ABC-type thermal ALD process Ru(EtBz)(CHD) → O₃ → H₂ for Ru on Ru(10-11), doses: 10 Pa for 2 s then 100 Pa for 10 s then 100 Pa for 10 s, with 5 s purges, PhEt: ethylbenzene, chd: 1,3-cyclohexadiene by a mean-field microkinetic model on rev-vdW-DF2 (worse than guessing on published processes) (remark: this model missed its lab check; the model has no sink for the precursor's carbon, so any that stays limits growth; saturation is unsure, as dense layers rebuild the surface; rests on which adsorbates are assumed to crowd each other; the precursor may go on decomposing, so the real window may end far lower; the film may be impure) -> ALD window start temperature (temperature scan 50 to 400 °C) 125 °C
thermal atomic layer deposition of Rh on Rh(100) using [RhCl(CO)₂]2, O₂ and H₂, pulsed in that order, doses: 10 Pa for 2 s then 100 Pa for 10 s then 100 Pa for 10 s, with 5 s purges by a mean-field microkinetic model on r²SCAN+rVV10//rev-vdW-DF2 (worse than guessing on published processes) (remark: this model missed its lab check; the model has no sink for the precursor's carbon, so any that stays limits growth; saturation is unsure, as dense layers rebuild the surface) -> ALD window start temperature (temperature scan 50 to 400 °C) 50 °C
thermal atomic layer deposition of Cu on Cu(111) with Cu(P(CH₃)₃)(C5H5) as precursor and HCOOH as co-reactant, doses: 10 Pa for 2 s then 100 Pa for 10 s, with 5 s purges by a mean-field microkinetic model on rev-vdW-DF2 (worse than guessing on published processes) (remark: this model missed its lab check; the precursor already loosens a ligand as it lands; the model has no sink for the precursor's carbon, so any that stays limits growth; the precursor may go on decomposing, so the real window may end far lower; the film may be impure) -> ALD window start temperature (temperature scan 50 to 400 °C) 150 °C